Computed values

Within r²SCAN ΔSCF, a Zn atom (neighbours O at 1.93, 1.98, 1.99 and 2.02 Å; nearest metal In at 2.93 Å) in amorphous In-Ga-Zn-O (In:Ga:Zn = 3:2:1) (defect-free, melt-quenched sample 7) (remark: not checked against measurements; a learned potential made the glass) is found to have a core-level Zn 2p binding-energy shift (relative to its element's mean in the defect-free film) of 0.23 eV. Ni(dmap)2 adsorbed on Ni/Si-terminated NiSi(010) (axes b < a < c) (dmap: 1-dimethylamino-2-propoxide) was studied in optB88-vdW//rev-vdW-DF2 (remark: the same calculation in rev-vdW-DF2 missed its lab check on binding energies; some starts fell apart, so it may be short-lived), where its harmonic free energy of adsorption at 10 Pa (200 °C) equals -2.46 eV, its harmonic free energy of adsorption at 10 Pa (300 °C) equals -2.18 eV and its harmonic free energy of adsorption at 10 Pa (400 °C) equals -1.90 eV. An O atom (neighbours Ga at 1.86 Å (which has 4 O), Ga at 1.89 Å (5 O), In at 2.13 Å (4 O); 3.47 Å from the defect) at interstitial H (charge -1; as H on metal; nearest metals Ga at 1.6 Å, In at 1.9 Å, Ga at 2.9 Å, Ga at 3.3 Å and In at 3.6 Å) in a-InGaO (In:Ga = 1:2) was studied in HSE06 ΔSCF on r²SCAN geometries (remark: not checked against measurements; a learned potential made the glass; usually not the lowest form at this charge; without the cell's charged background, about 0.2 eV higher per unit of positive charge), where its core-level O 1s binding-energy shift (relative to its element's mean in the defect-free film) equals 0.32 eV. Within rev-vdW-DF2, splitting of chemisorbed SiI2N(CH3)2 into adsorbed SiIN(CH3)2 and an iodine adatom on Si-terminated Mo5Si3(110) (remark: not checked against measurements) is found to have a reaction energy (each species adsorbed separately) of -0.97 eV. Within PBEsol on HSE06 geometries, a substitutional tantalum impurity at the gallium site (Ta_Ga) in zinc blende gallium(III) arsenide [F-43m] (charge +1, spin 1/2, about D2d symmetry, nucleus: As with 4 Ga at 2.45 to 2.46 Å, 4.73 Å from the atom with the most spin, mean of 4 alike) (remark: the isotropic part lacks core polarization; in a test radical the isotropic part was over 25% off the all-electron value) is found to have an isotropic ⁷⁵As hyperfine coupling a of -1.55 MHz and an axial ⁷⁵As hyperfine coupling b (A∥ = a + 2b) of 1.82 MHz. Within r²SCAN+rVV10 with PBEsol's Born charges and ε∞, Zr-alloyed RP Sr5Ti4O13 (2 Ti → Zr per 2 f.u.) (lowest arrangement found, stress-free, space group Cc, the ideal Ruddlesden-Popper cell's axes a ≤ b, single domain at 0 K and fixed strain) (remark: this method missed its lab check; seems to include a switch that may be irreversible; the cell is polar, so this may be a frozen ferroelectric's response) is found to have a permittivity between fields of ±1 MV/cm (along b) of 169, a polarization induced by 1 MV/cm (along b, in the stiffer sense) of 10.86 μC/cm², an energy density stored at 1 MV/cm (along b, in the stiffer sense) of 3.96 J/cm³, a polarization induced by 1 MV/cm (along b, in the softer sense) of 18.91 μC/cm² and an energy density stored at 1 MV/cm (along b, in the softer sense) of 3.99 J/cm³. A C atom (in C10H9Ni; bonded to H and 2 C, and to 2 Mo of the surface) of reacted NiCp2 (split into C10H9Ni (on Mo) and H (on Mo)) on uncovered (110) face of molybdenum (adsorption density 0.89 nm⁻²) was studied in RPBE ΔSCF on r²SCAN+rVV10 geometries (remark: not checked against measurements; other products may be lower), where its core-level C 1s binding-energy shift (relative to C bonded to 4 H in gaseous CH4, after adding the adsorbate-free surface's work function) equals -2.39 eV. A substitutional hafnium impurity at the silicon site (Hf_Si) in β-trisilicon tetranitride (net charge -2 e) was studied in GGA-PBEsol (remark: its small supercell probably lowers the symmetry), where its on-site force constant of Hf (softest direction) equals 19.1 eV/Å², its on-site force constant of Hf (intermediate direction) equals 37.2 eV/Å² and its on-site force constant of Hf (stiffest direction) equals 37.7 eV/Å². An O atom (bonded to 3 In and 1 Zn; 2.83 Å from the defect) at an O vacancy (charge +2; the missing O was bonded to 1 In and 3 Zn; nearest metals Zn at 1.9 Å, Zn at 2.1 Å, In at 2.5 Å, Zn at 2.6 Å and Zn at 3.1 Å) in amorphous In-Ga-Zn-O (In:Ga:Zn = 2:1:3) was studied in LAK on r²SCAN geometries (remark: such values missed their lab check; a learned potential made the glass), where its quadrupole coupling C_Q of ¹⁷O equals 1.65 MHz. Within ωB97X-D3(BJ), the metathesis reaction GaH2(C2H5) + AlH3 → GaH3 + AlH2(C2H5) in the gas phase is found to have a Ga-H distance (new bond in the first product) of 1.57 Å, a Ga-H Mayer bond order (new bond in the first product) of 0.96, a Hirshfeld charge on the Ga in the first product of 0.40 e, a Al-C distance (new bond in the second product) of 1.95 Å, a Al-C Mayer bond order (new bond in the second product) of 1.03 and a Hirshfeld charge on the Al in the second product of 0.51 e. polar Pca2₁ ZrO2 containing In on 6.25% of cation sites together with compensating O-site vacancies on 1.56% of O sites ((001) epitaxial film, biaxial strain of -2%, alloy modelled by one Zr30In2O63 SQS, spatially uniform switching where the spacer layers turn polar and the polar layers turn into spacers) was studied in GGA-PBEsol (remark: not checked against measurements), where its switching barrier equals 36.0 meV per formula unit, its energy of the reversed state relative to the start, with the dopants left in place equals 14.7 meV per formula unit and its spontaneous polarization (half the charge switched along c) equals 55.7 μC/cm². Within r²SCAN, an O atom (bonded to 4 Zn; 3.33 Å from the defect) at interstitial H (charge -1; as a hydroxyl; nearest metals Zn at 2.5 Å, Zn at 2.6 Å, Zn at 2.7 Å, Zn at 2.8 Å and Zn at 2.9 Å) in a-GaZnO (Ga:Zn = 1:5) (remark: such values missed their lab check; a learned potential made the glass; metals trap two of the electrons, and in HSE06 such forms are almost never as stable as charge +1; includes a lasting rearrangement of the glass) is found to have a quadrupole coupling C_Q of ¹⁷O of 1.30 MHz and a field-gradient asymmetry η of 0.60. interstitial O in amorphous In-Ga-Zn-O with an In:Ga:Zn atomic ratio of 4:2:3 (average over sites) was studied in r²SCAN (remark: a learned potential made the glass; not checked against measurements; it may sooner change its charge at most sites; a lower hop is often missed), where its lowest single-hop barrier (charge 0, the O-O bond passes to another pair of O) equals 0.97 eV. The band of the bend of OH bonded to In and Zn (the lower in wavenumber of 2 such; one mode per cell) at the reacting site before the step O-H* + AlMe3 → O-AlMe2* + CH4 on amorphous InGaZnO4 slab bearing 6.9 OH per square nanometer of surface (cell area 1.2 nm²) was studied in r²SCAN+rVV10 (remark: not checked against measurements; one small patch, and a learned potential made the glass; less sure, as it couples to atoms that were held), where its infrared intensity (per cell, field normal to the surface) equals 13 km/mol. A substitutional silver impurity at the aluminum site (Ag_Al) in alpha-aluminium oxide (charge state 0, total spin 1, approximate point group C3) was studied in r²SCAN on HSE06 geometries, where its net spin on all the Ag atoms equals 0.81 electrons, its net spin on all the Al atoms equals -0.01 electrons and its net spin on all the O atoms equals 1.20 electrons. Within r²SCAN ΔSCF, a substitutional silicon impurity at the hafnium site next to a copper interstitial defect (Si_Hf–Cu_i) in monoclinic hafnium dioxide (charge +3, atom: Si with 5 O at 1.65 to 1.86 Å and 1 Cu at 2.55 Å, part of the defect) (remark: such values missed their lab check; the frozen core may make Si's shifts 10 to 20% too large) is found to have a core-level Si 2p binding-energy shift (relative to Si on Hf's site at charge 0) of 0.91 eV, an initial-state part of the Si 2p shift (relative to Si on Hf's site at charge 0) of 1.09 eV and a final-state (screening) part of the Si 2p shift (relative to Si on Hf's site at charge 0) of -0.18 eV. Within LDA, ZrO2:(Y,Nb) in the polar Pca2₁ phase, on 6.25% and 6.25% of cation sites respectively (film orientation (001), biaxial strain +2%, one Zr28Y2Nb2O64 SQS, switching path: uniform, via Pbcm, oxygen through the cation planes) (remark: the same calculation in r2SCAN+rVV10 missed its lab check; real films switch at far lower fields) is found to have an intrinsic coercive field from the path's steepest slope (forward) of 13.4 MV/cm and an intrinsic coercive field from the path's steepest slope (backward) of 13.4 MV/cm. Within ωB97M-V/SMD//B3LYP-D4, the Si–O bond cleavage of Si(OH)3–OSi(CH3)3 by H3PO4 in aqueous solution (cluster model of a silylated oxide or low-k dielectric film) (associative attack at 1 molar etchant, with 3 more water molecules included explicitly) (remark: this method missed its lab check) is found to have a Gibbs energy of the fourth transition state relative to the separated reactants (H transfer, 25 °C) of 78.4 kJ/mol, a Gibbs energy of the fourth intermediate relative to the separated reactants (adduct, 25 °C) of 73.8 kJ/mol and a Gibbs energy of the product complex relative to the separated reactants (25 °C) of 27.3 kJ/mol. The ligand transfer F* + SiCl3(CH3) → Cl* + SiFCl2(CH3), which hands Cl to a top Al atom (originally bonded to 5 F) on α-AlF3(01-12) (CN = 5 site) (1.92 nm² surface cell) was studied in HSE06-D3(BJ)//r²SCAN+rVV10 (remark: r2SCAN+rVV10 missed its lab check on barriers; a more strongly bound state lies off this path; the ligand ends on another atom), where its overall barrier (largest rise from any state to a later one, desorption included) equals 0.64 eV. decomposition of SiHCl3* to SiHCl2* + Cl* on Ru/Si-terminated RuSi(110) in the CsCl structure type, preloaded with 7.2 Cl/nm² (surface cell area 0.97 nm²) was studied in rev-vdW-DF2 (remark: this method missed its lab check on clean surfaces' barriers; the layer rearranges into a higher form than its reference, and a lower one may exist; an adsorbed state may be short-lived; the surface itself rearranges; DFT didn't follow the whole path), where its reverse activation barrier from the separately adsorbed products equals 1.31 eV. Within r²SCAN+rVV10, the reaction Si-F + H2S → Si-SH + HF of one molecule with one Si-F bond in FSG (SiOF) with 7 at.% F (modeled as Si36F8O68) (at one 1.58 Å bond picked for a low transition state, with the attacked Si bonded to 1 F and 3 O, and the leaving F to 1 Si, with the molecule beside it, before it reacts) (remark: the glass is a bond-switching model) is found to have a distance from the attacked Si to the leaving F of 1.59 Å, a distance from the attacked Si to the molecule's S of 5.00 Å, a distance from the molecule's S to the transferred H of 1.34 Å and a distance from the leaving F to the transferred H of 2.46 Å. An In atom (neighbours O at 2.00, 2.06, 2.14, 2.19 and 2.33 Å; nearest metal Zn at 2.84 Å; 2.23 Å from the defect) at an O vacancy (charge +2; the missing O was bonded to 2 In and 1 Ga; nearest metals Ga at 2.0 Å, In at 2.2 Å, In at 2.5 Å, Ga at 3.3 Å and Zn at 3.6 Å) in amorphous In-Ga-Zn-O (In:Ga:Zn = 2:1:2) was studied in r²SCAN ΔSCF (remark: not checked against measurements; a learned potential made the glass; includes a lasting rearrangement of the glass; without the cell's charged background, about 0.2 eV higher per unit of positive charge), where its core-level In 3d binding-energy shift (relative to its element's mean in the defect-free film) equals 0.40 eV. Within rev-vdW-DF2, Cu(CF3C(O)CC(CF3)O)(cod) adsorbed on Al/Cu-terminated θ-CuAl2(101) (cod: 1,5-cyclooctadiene) (remark: this method missed its lab check; some starts fell apart, so it may be short-lived) is found to have a formation energy (against Cu(s), CH4(g), H2O(g), HF(g) and H2(g)) of 16.52 eV. the reaction Ru(Me-amd)2(CO)2* → Ru(Me-amd)2(CO)* + CO* on Al-terminated RuAl(100) precovered with 1.9 Me-amd per nm² (1.61 nm² cell, Me-amd: N,N'-dimethylacetamidinate) was studied in optB88-vdW//rev-vdW-DF2 (remark: the same calculation in rev-vdW-DF2 missed its lab check on clean surfaces' barriers; any barrier to entering the layer is left out; DFT didn't follow the whole path), where its energy of the transition state relative to the gas-phase reactant equals -1.46 eV. Within HSE06 on r²SCAN geometries, a Ga atom (bonded to 4 O; 3.22 Å from the defect) at an O vacancy (charge +2; the missing O was bonded to 2 Ga and 1 Zn; nearest metals Zn at 1.9 Å, Ga at 2.5 Å, Ga at 2.8 Å, Ga at 2.8 Å and Ga at 3.2 Å) in a-GaZnO (Ga:Zn = 2:1) (remark: such values missed their lab check; a learned potential made the glass) is found to have a quadrupole coupling C_Q of ⁷¹Ga of 15.5 MHz. Within BEEF-vdW on rescaled rev-vdW-DF2 geometries, migration of the O atom deeper into W at its (100) surface (oxygen at 1.2 atoms per nm², moving from its lowest energy minimum at depths up to 2.15 Å to its lowest at depths of 2.15 to 4.3 Å) (remark: the same calculation in rev-vdW-DF2 missed its lab check) is found to have an overall barrier (without zero-point energy) of 0.50 eV. Cd on C's site in C [Fd-3m] (net spin 2 μB at charge 0 and 1 μB at charge -1) was studied in DD-r²SCAN, where its mass-weighted displacement ΔQ between the charge states (0/-1) equals 0.62 amu^½ Å and its largest displacement of an atom between the charge states (0/-1) equals 0.04 Å. An O atom (of a hydroxyl; neighbours In at 2.29 Å (which has 6 O), In at 2.40 Å (6 O), In at 2.44 Å (6 O); H at 0.981 Å; 0.98 Å from the defect) at interstitial H (charge +1; as a hydroxyl; nearest metals In at 2.5 Å, In at 2.7 Å, In at 2.9 Å, In at 3.2 Å and In at 3.3 Å) in a-InGaO (In:Ga = 3:1) (1 eV smearing, energy calibration from the experimental ZnO peak position) was studied in LAK with a full core hole on r²SCAN geometries (remark: not checked against measurements; a learned potential made the glass), where its peak cross-section of the O K-edge absorption (1st of 2 peaks) equals 1.32 Mb and its peak cross-section of the O K-edge absorption (2nd of 2 peaks) equals 1.05 Mb. An O atom (bonded to 2 Ga and 1 Zn; 2.24 Å from the defect) at interstitial H (charge -1; as H on metal; nearest metals Ga at 1.5 Å, Zn at 2.8 Å, Zn at 2.9 Å, Ga at 3.1 Å and Ga at 3.2 Å) in a-GaZnO (Ga:Zn = 1:1) was studied in LAK on r²SCAN geometries (remark: such values missed their lab check; a learned potential made the glass; usually not the lowest form at this charge), where its quadrupole coupling C_Q of ¹⁷O equals 4.54 MHz. A substitutional hafnium impurity at the aluminum site next to a substitutional zirconium impurity at the aluminum site (Hf_Al–Zr_Al) in wurtzite aluminium nitride [P63mc] (charge -1, spin 1/2, about Cs symmetry, nucleus: Zr with 5 N at 2.11 to 2.67 Å, part of the defect and with the most spin) was studied in HSE, where its net spin on the atom (in its Voronoi cell) equals 0.304 electrons, its net s spin on the atom (in its PAW sphere) equals 0.017 electrons, its net p spin on the atom (in its PAW sphere) equals 0.002 electrons, its net d spin on the atom (in its PAW sphere) equals 0.166 electrons and its net f spin on the atom (in its PAW sphere) equals 0.001 electrons. Within DD-PBE0 on HSE06 geometries, Al on Sn's site next to Zn on Sn's site in rutile SnO2 [P42/mnm] (charge -2, spin 1/2, about Cs symmetry, nucleus: O with 1 Al at 1.96 Å and 2 Sn at 2.05 to 2.06 Å, 2.69 Å from the atom with the most spin, mean of 2 alike) is found to have an isotropic ¹⁷O hyperfine coupling a of -3.34 MHz, an axial ¹⁷O hyperfine coupling b (A∥ = a + 2b) of -4.03 MHz, a quadrupole coupling eQVzz/h of ¹⁷O of 5.78 MHz and a net spin on the atom (in its Voronoi cell) of 0.020 electrons. Within HSE, gallium interstitial near the heterointerface of an amorphous Al2O3 film on amorphous InGaZn4O7 (0.2 Å into the amorphous Al2O3 from interface 1, bonded to 4 O at charge +3, bonded to 3 O + 2 Zn at charge +1, Fermi level at the VBM of amorphous InGaZn4O7, against α-Ga) (remark: one site in one model; a hybrid's energy for a metal is a doubtful reference; not checked against measurements) is found to have a formation energy (charge +2) of -3.56 eV and a formation energy (charge +1) of -1.56 eV.